In₂O₃ with an amorphous structure, reaction In-O + NH3 → In-NH2 + H-O of one molecule with one In-O bond, at one 2.15 Å bond picked as typical, with the attacked In bonded to 5 O, and the leaving O to 4 In at angles of 99°, 102° and 107° to the bond, with the molecule beside it, before it reacts by r2SCAN+rVV10 (remark: a learned potential made the glass; other bonds change too) => Bader charge on In at the site of attack 1.90 e, QTAIM charge of the leaving O atom -1.27 e, Bader charge q of the N from the incoming molecule -1.36 e, atoms-in-molecules (AIM) net charge of the transferred hydrogen 0.56 e